CaCSbF (C2/m)
functional: DFT (r2SCAN)
volume: 19.5 Å³ per atom

Ni4Co3MnB4 (P-3m1, trigonal)
functional: DFT (r2SCAN)
volume: 9.3 Å³ per atom

Pd8V3Ti (Pmmm, orthorhombic)
functional: DFT (r2SCAN)
heat of formation: -0.39 eV per atom

lithium iron(III) diphosphate (P-1, triclinic)
functional: r²SCAN+U
heat of formation: -2.19 eV per atom